First-principles data

Q: What does r2SCAN shifted to the HSE06 gap give for AmAt2·2H2O (C2/c)?
A: The n(0) is 2.09, the high-frequency relative permittivity is 4.38, the refractive index at a wavelength of 589 nm is 2.19, the static electronic birefringence is 0.071, the birefringence at a wavelength of 589 nm is 0.084 and the absorption threshold for vertical transitions at α = 1 μm⁻¹ is 2.96 eV.

Task: estimate the r2SCAN+U+rVV10 shifted to the HSE06 gap result for Mn2 O6 Ti1 (C2/m).
Answer: n(0) 2.40, high-frequency relative permittivity 5.78, refractive index at a wavelength of 589 nm 2.53, static electronic birefringence 0.518, birefringence at a wavelength of 589 nm 0.597 and reciprocal dispersive power 14

Q: What does r2SCAN+rVV10 shifted to the HSE06 gap give for Bi3 Sb1 Te6 (P2_1/m)?
A: The n(0) is 4.61, the high-frequency relative permittivity is 21.2, the refractive index at a wavelength of 589 nm is 5.86, the static electronic birefringence is 0.607, the birefringence at a wavelength of 589 nm is 1.506 and the absorption threshold for vertical transitions at α = 1 μm⁻¹ is 1.06 eV.

Q: What does r2SCAN shifted to the HSE06 gap give for lead zirconium oxide (PbZrO3) (Imma)?
A: The n(0) is 2.37, the high-frequency relative permittivity is 5.61, the refractive index at a wavelength of 589 nm is 2.46, the static electronic birefringence is 0.027, the birefringence at a wavelength of 589 nm is 0.037 and the reciprocal dispersive power is 20.
When PbZrO3 (Pbam) is measured, the refractive index is 2.2 (at 589 nm, greatest principal value) and the electronic permittivity is 4.8.

Q: What does r2SCAN+U shifted to the HSE06 gap give for Ba2 Co1 K1 O4 (I4/mmm)?
A: The n(0) is 1.95, the high-frequency relative permittivity is 3.78, the refractive index at a wavelength of 589 nm is 2.00, the static electronic birefringence is 0.135, the birefringence at a wavelength of 589 nm is 0.162 and the reciprocal dispersive power is 26.

Q: What does r2SCAN shifted to the HSE06 gap give for Li1 Se3 Ta1 (C2)?
A: The n(0) is 3.19, the high-frequency relative permittivity is 10.2, the refractive index at a wavelength of 589 nm is 2.88, the static electronic birefringence is 0.971, the birefringence at a wavelength of 589 nm is 1.139 and the absorption threshold for vertical transitions at α = 1 μm⁻¹ is 1.27 eV.

Q: What does r2SCAN+U shifted to the HSE06 gap give for Fe1 Ge2 O6 Zn1 (C2/c)?
A: The n(0) is 1.92, the high-frequency relative permittivity is 3.67, the refractive index at a wavelength of 589 nm is 1.96, the static electronic birefringence is 0.040, the birefringence at a wavelength of 589 nm is 0.047 and the absorption threshold for vertical transitions at α = 1 μm⁻¹ is 3.56 eV.

Task: estimate the r2SCAN+rVV10 shifted to the HSE06 gap result for Ac2SnCl2 (P-3m1).
Answer: n(0) 3.09, high-frequency relative permittivity 9.52, refractive index at a wavelength of 589 nm 2.79, static electronic birefringence 0.374, birefringence at a wavelength of 589 nm 1.094 and absorption threshold for vertical transitions at α = 1 μm⁻¹ 1.14 eV